{"compound": "NaYSn2Br8", "space_group": "P2/m, #10", "method": "r2SCAN+rVV10", "cell volume per atom [Å³/atom]": 33.0}
{"compound": "La2HfIr4Ge3", "space_group": "P-4m2, #115", "method": "DFT-r2SCAN", "E_form [eV/atom]": -0.92}
{"compound": "Cu2SeF", "space_group": "C2/m", "method": "DFT-r2SCAN", "E_form [eV/atom]": -0.71}
{"compound": "Sc4MgAu5", "space_group": "P4/mmm, #123", "method": "DFT-r2SCAN", "minimum Sc–Au interatomic distance [angstrom]": 2.88, "minimum Mg–Au interatomic distance [angstrom]": 2.91}